Computed values

Calculations on Ca6SnSiO2 (Fm-3m) with revTPSS (remark: doubtful: it includes the strain energy of another functional's geometry) yield a Ca3SiO–Ca3SnO mixing energy (Imma endmembers as reference) of 7.000 meV/atom.